Compound; Functional; Remark; ΔE_ads from the free atom (negative = exothermic) [eV]
a single Pb adatom on Si(100)-(2×1), with one Cl on each dimer atom; DFT (PBEsol); "the same calculation in r2SCAN+rVV10 missed its lab check on metal adatoms; the adatom is metastable, as it's lower once it enters or rearranges the surface"; -1.946